Simulation summary

At the DFT-HSE06 level, Ti$_3$WAl$_4$ (space group C2/m, #12) shows a ΔH$_f$ of -0.36 eV atom⁻¹. At the DFT-PBEsol level, Cd$_2$MgSTe$_2$ (space group I$\bar{4}$m2, #119) shows a hole effective mass m$_h$* harmonically averaged over directions of 0.273 mₑ, a Voigt–Reuss–Hill shear modulus of 13.50 GPa, an aggregate Young's modulus Y (VRH) of 36.79 GPa, a single-crystal elastic constant C11 of 69.13 GPa and a single-crystal elastic constant C12 of 26.84 GPa. At the PET-MAD-S 1.6 (machine-learned potential) level, In3PAs2 (space group Imm2) shows a θ$_D$ from elastic constants of 243.2 K. At the N12 level, InGaPSb (space group Pmm2) shows an average volume per atom of 26.6 Å3/atom. At the PET-MAD-S 1.6+D3(BJ) (machine-learned potential) level, Cu2ZnSiS2Te2 (space group Fmm2) shows a ΔH$_f$ of -0.42 eV atom⁻¹. According to DFT-PBEsol, Cu$_2$SiS$_3$ (space group Cmc2$_1$, #36) (under uniaxial strain of +2% in the [100] direction) has an average volume per atom of 17.2 Å3/atom. According to DFT-r2SCAN, BaAuAl$_2$Ge (space group I4mm, #107) has a phonon contribution to the basal-plane electrical resistivity at 300 K of 19.47 μΩ-cm, an e-ph resistivity at 300 K (I ∥ c) of 107.0 μΩ-cm, a λ$_{ep}$ of 0.351 and an electron mean free path λ (300 K) of 9.641 nm. According to r²SCAN+D3(BJ), Nb3V3C5N (space group P4/mmm) has a ΔH$_f$ of -0.67 eV atom⁻¹.